DFT results

optB88-vdW//rev-vdW-DF2 gives CH₂C(C)C(C)CH₂O on O/Ru(0001) at an O precoverage of 11.8 atoms/nm² (periodic surface cell of 1.02 square nanometres) (remark: the same calculation in rev-vdW-DF2 missed its lab check on clean surfaces) an energy of formation from CH₄(g), H₂O(g) and H₂(g) of 9.28 eV and a ΔE_ads relative to the clean surface (positive = weaker adsorption) of 3.27 eV.
r2SCAN+rVV10//rev-vdW-DF2 predicts that H atom adsorbed on Mo(110) at a (CH₃)₃CN precoverage of 2.9 nm⁻² (periodic surface cell of 1.75 square nanometres) (remark: the same calculation in rev-vdW-DF2 missed its lab check on clean surfaces) has a formation energy E_f with respect to gaseous H₂ of -0.88 eV.
HISS gives oxygen interstitial in melt-quenched amorphous InGaZnO₄ (3 K/ps) (at a site where it rests at charge 0 as a peroxide ion, with O bonded to Ga at 1.89 Å, Zn at 2.01 Å, Ga at 2.27 Å, and O bonded to Ga at 1.96 Å, Zn at 2.26 Å, Fermi level at the conduction band minimum, against ½O2) (remark: a learned potential made the glass; not checked against measurements, and a related check on crystals missed; one site in one model) a defect formation energy, q = 0 of 1.23 eV and a defect formation energy, q = -2 of -1.84 eV.
r2SCAN+rVV10//rev-vdW-DF2 gives CCHC adsorbed on Rh(111) with a precoverage of 4.0 CH₃C nm⁻² (periodic surface cell of 1.01 square nanometres) (remark: the same calculation in rev-vdW-DF2 missed its lab check on clean surfaces; the slab's lower magnetic state isn't used) a formation energy referenced to gas-phase CH₄ and H₂ of 4.25 eV and a ΔE_ads relative to the clean surface (positive = weaker adsorption) of 0.10 eV.